First-principles data

TaMo3N4, (10-10) film, about 7 Å thick, with P for the outermost N
functional: r2SCAN+D3(BJ)+SOC
density of states within about 0.2 eV of the Fermi level: 0.622 states/eV per atom

NiAs-type CuSn
functional: GGA-PBE
lattice constant a: 4.195 Å
lattice constant c: 5.071 Å
density: 7.831 g/cm³
mean distance to the nearest neighbour: 2.635 Å
shortest distance between two atoms: 2.536 Å
measured: a = 4.198, c = 5.096 Å (NiAs type)

Al4AsSb3 (R3m), (11-20) surface, 4.3 Å film
functional: HSE
ionization potential: 5.75 eV

WNb (010) (#65), 6.7 Å thick layer
functional: LDA
density of states within about 0.2 eV of the Fermi level: 0.986 states/eV per atom

Pt4SSe7 (Pm)
functional: r²SCAN
calculated band gap: 0.00 eV

NiP (nickel monophosphide) (#61), (010) slab, 6.9 Å thick layer
functional: GGA-PBEsol
density of states within about 0.4 eV of the Fermi level: 0.469 states/eV per atom

Sn2SiGeO8 (#71)
functional: rigid-ion Morse (force field)
bulk modulus: 244 GPa

Li2PdAl (F-43m), Zn substituting for Al, 1 in 8
functional: BLYP
density of states within about 0.4 eV of the Fermi level: 0.379 states/eV per atom

MgCdS2 (P4/mmm), P substituting for S (next to 2 Cd and 4 Mg), 1 in 16
functional: GGA-PBEsol
remark: doubtful
net spin moment of the cell: 0.271 μB
largest spin moment on one atom: 0.042 μB

NiCoSi4 (#166), Ge atom occupying a Si lattice site (4-fold site), Ge doping level: 25%
functional: r²SCAN
density of states within about 0.4 eV of the Fermi level: 0.194 states/eV per atom

InGaZnO4 (indium gallium zinc oxide) (#160), Cd atom occupying a Ga lattice site, 1 out of 4
functional: RPBE
net spin moment of the cell: 0.995 μB
largest spin moment on one atom: 0.232 μB

CuAg (001) (#12), 12.9 Å thick layer
functional: EAM (force field)
surface energy: 1.20 J/m2